According to DFT (LDA), ordered Si0.125Ge0.875 (P-43m, No. 215) ((111) in-plane biaxial strain of -1.6%) has a frequency of the lowest Γ-point optical mode (negative values denote imaginary frequencies) of 74.16 cm^-1.